Computed values

Task: estimate the r²SCAN result for P in dilute solid solution in Pd<sub>3</sub>La<sub>7</sub> (space group P6<sub>3</sub>mc).
Answer: solution energy of P on the Pd site -3.28 eV, heat of solution of phosphorus on the palladium sublattice at the solubility limit 0.40 eV, volume change per P atom substituting for Pd 0.6 Å^3 and binding energy between a vacancy and substitutional phosphorus on the palladium site 0.13 eV